We ran r2SCAN on amorphous SiO2/largely crystalline HfO2 with an oxide layer of 75% Pr and 25% Sc (remark: a learned potential made the glass) and found that its Vth change is -0.651 V, its thickness gain is 2.614 Å and its energy per cation relative to the crystalline oxide is -0.322 eV.
We ran r2SCAN on amorphous SiO2/largely crystalline HfO2 with an oxide layer of 75% Gd and 25% Be (remark: a learned potential made the glass) and found that its Vth change is -0.339 V, its thickness gain is 2.254 Å and its energy per cation relative to the crystalline oxide is -0.030 eV.
When the amorphous-SiO2/mostly crystalline HfO2 interface with an oxide layer of Nb and Ta in a 50:50 ratio is calculated with r2SCAN (remark: a learned potential made the glass), the Vth change is -0.201 V, the thickness gain is 3.361 Å and the energy per cation relative to the crystalline oxide is 0.111 eV.
When an a-SiO2/mostly crystalline HfO2 interface with a 50/50 Bi/Sn mixed-oxide layer at 3.6×10¹⁴ cations per cm² is calculated with r2SCAN (remark: a learned potential made the glass; this method failed its lab check), the Vth change is -0.192 V, the thickness gain is 1.526 Å and the energy per cation relative to the crystalline oxide is 0.101 eV.